First-principles data

We ran rigid-ion Morse (force field) on O6 Sn1 Sr2 Ti1 (I4/m, no. 87) (remark: doubtful) and found that its highest zone-centre vibration of the computed cell is 872.4 cm⁻¹.
When ordered Ga0.8In0.2N (Immm, no. 71) is calculated with SevenNet-0 (machine-learned potential), the highest zone-centre vibration of the computed cell is 559.2 cm⁻¹.